NdNiSn (Pnma) by DFT (r2SCAN) => ħΩ_p 2.8 eV, vF,rms 0.29 ×10⁶ m/s, electron–phonon coupling-weighted log-average phonon energy ħω_log 11 meV, α²F(ω)/ω-weighted RMS phonon energy 13 meV, λ⟨ω²⟩ 91 meV², phonon energy at 50% of the integrated e-ph coupling strength λ 12 meV
YAuSn (P63mc) by DFT (r2SCAN) => plasma frequency along the a axis 1.8 eV, plasma frequency ωp along c 1.0 eV
cubic Ru3Ta (Pm-3m) by PBEsol + spin-orbit coupling => ħΩ_p 7.7 eV, vF,rms 0.57 ×10⁶ m/s, electronic density of states N(EF) for both spin directions 1.02 per eV per atom, electron-phonon coupling parameter λep 0.72, transport EPC parameter 0.70, phonon energy ħω where cumulative λtr(ω) reaches λtr/2 17 meV
rhombohedral indium triphosphide (InP3) (R-3m) by DFT (r2SCAN) => ħΩ_p 1.7 eV, vF,rms 0.47 ×10⁶ m/s, electronic density of states N(EF) for both spin directions 0.10 per eV per atom, electron-phonon coupling parameter λep 0.17, transport EPC parameter 0.24, phonon energy ħω where cumulative λtr(ω) reaches λtr/2 19 meV
orthorhombic AgSY2 (Cmcm) by DFT (r2SCAN) => plasma frequency along the a axis 4.0 eV, b-axis plasma energy 2.0 eV, plasma frequency ωp along c 3.9 eV
D023 hafnium trialuminide (I4/mmm) by DFT (r2SCAN) => ħΩ_p 4.7 eV, vF,rms 0.73 ×10⁶ m/s, electron–phonon coupling-weighted log-average phonon energy ħω_log 23 meV, α²F(ω)/ω-weighted RMS phonon energy 28 meV, λ⟨ω²⟩ 180 meV², phonon energy at 50% of the integrated e-ph coupling strength λ 26 meV
Pt2Sn3 (P63/mmc) by PBEsol + spin-orbit coupling => plasma frequency along the a axis 5.8 eV, plasma frequency ωp along c 3.2 eV
cubic tungsten mononitride (WN) (Pm-3m) by DFT (r2SCAN) => ħΩ_p 5.5 eV, vF,rms 0.72 ×10⁶ m/s, electron–phonon coupling-weighted log-average phonon energy ħω_log 20 meV, α²F(ω)/ω-weighted RMS phonon energy 31 meV, λ⟨ω²⟩ 530 meV², phonon energy at 50% of the integrated e-ph coupling strength λ 18 meV
NiAs-type chromium monotelluride by DFT (PBEsol) => majority-spin plasma energy 3.7 eV, majority-spin DOS at EF 0.58 per eV per atom, e–ph coupling parameter λ_maj of majority-spin electrons 0.69, electron–phonon transport coupling constant λtr for majority-spin carriers 0.77, minority-spin plasma energy 2.3 eV, minority-spin DOS at EF 0.22 per eV per atom
hexagonal BiPd (P63/mmc) by DFT (r2SCAN) => ħΩ_p 7.0 eV, vF,rms 1.04 ×10⁶ m/s, electronic density of states N(EF) for both spin directions 0.40 per eV per atom, electron-phonon coupling parameter λep 0.46, transport EPC parameter 0.47, phonon energy ħω where cumulative λtr(ω) reaches λtr/2 8.0 meV
tetragonal Al5IrY (P4/mmm) by DFT (r2SCAN) => ħΩ_p 4.7 eV, vF,rms 0.81 ×10⁶ m/s, electron–phonon coupling-weighted log-average phonon energy ħω_log 21 meV, α²F(ω)/ω-weighted RMS phonon energy 26 meV, λ⟨ω²⟩ 170 meV², phonon energy at 50% of the integrated e-ph coupling strength λ 22 meV
tetragonal Ba2Bi (I4/mmm) by DFT (r2SCAN) => ħΩ_p 1.8 eV, vF,rms 0.37 ×10⁶ m/s, electron–phonon coupling-weighted log-average phonon energy ħω_log 5.9 meV, α²F(ω)/ω-weighted RMS phonon energy 6.6 meV, λ⟨ω²⟩ 15 meV², phonon energy at 50% of the integrated e-ph coupling strength λ 5.2 meV
hexagonal MgPdSm (P-62m) by DFT (r2SCAN) => ħΩ_p 3.3 eV, vF,rms 0.34 ×10⁶ m/s, electronic density of states N(EF) for both spin directions 0.78 per eV per atom, electron-phonon coupling parameter λep 0.56, transport EPC parameter 0.56, phonon energy ħω where cumulative λtr(ω) reaches λtr/2 9.9 meV
La4Sb3 (I-43d) by DFT (r2SCAN) => ħΩ_p 2.1 eV, vF,rms 0.21 ×10⁶ m/s, electronic density of states N(EF) for both spin directions 1.20 per eV per atom, electron-phonon coupling parameter λep 0.69, transport EPC parameter 0.71, phonon energy ħω where cumulative λtr(ω) reaches λtr/2 9.4 meV
orthorhombic In2PdSr (Cmcm) by DFT (r2SCAN) => ħΩ_p 4.4 eV, vF,rms 0.66 ×10⁶ m/s, electronic density of states N(EF) for both spin directions 0.42 per eV per atom, electron-phonon coupling parameter λep 0.37, transport EPC parameter 0.36, phonon energy ħω where cumulative λtr(ω) reaches λtr/2 9.9 meV
B2 CuPd (Pm-3m) by DFT (r2SCAN) => ħΩ_p 6.0 eV, vF,rms 0.53 ×10⁶ m/s, electronic density of states N(EF) for both spin directions 0.65 per eV per atom, electron-phonon coupling parameter λep 0.10, transport EPC parameter 0.15, phonon energy ħω where cumulative λtr(ω) reaches λtr/2 15 meV